Q: What does the study of a defect in DD-RSH-CAM (with r2SCAN's lattice and size correction) give for a Hᵢ center in Na₃Cd₂SbO₆ (Fddd, no. 70)?
A: The formation energy of interstitial H⁺ at the valence-band top, from H2 gas, by DD-RSH-CAM is -2.42 eV.

Task: estimate the the study of a defect in DD-RSH-CAM (with r2SCAN+rVV10's lattice and size correction) result for a Hᵢ center in aluminium antimonate (I4₁md, no. 109).
Answer: formation energy of interstitial H⁺ at the valence-band top, from H2 gas, by DD-RSH-CAM -3.00 eV

Q: What does the study of a defect in DD-RSH-CAM (with r2SCAN+rVV10's lattice and size correction) give for a Hᵢ center in LiMg₂InO₄ (Cmmm, no. 65)?
A: The formation energy of interstitial H⁺ at the valence-band top, from H2 gas, by DD-RSH-CAM is -3.21 eV.

Q: What does the study of a defect in DD-RSH-CAM (with r2SCAN's lattice and size correction) give for a Hᵢ center in LiCdZnGaO₄ (Pc, no. 7)?
A: The formation energy of interstitial H⁺ at the valence-band top, from H2 gas, by DD-RSH-CAM is -2.95 eV.